alpha-Nb₂C (Pnma), B_C center, 1 of 8 replaced; HISS; DOS within ~0.4 eV of EF 0.292 states/eV per atom
orthorhombic Al₉Ru₂Y₃ (Immm), V_Y× center (17-fold site), 42-atom simulation cell; PBEsol; DOS within ~0.4 eV of EF 0.470 states/eV per atom
Cr3Si-type Mo₃Si, Pd_Si center, 1 of 8 replaced; r2SCAN; DOS within ~0.4 eV of EF 0.462 states/eV per atom
hexagonal MoZrHfN₃ (P6̄m2), Nb_Zr center (site 1 of 2), 1 of 8 replaced; r2SCAN; DOS within ~0.4 eV of EF 0.497 states/eV per atom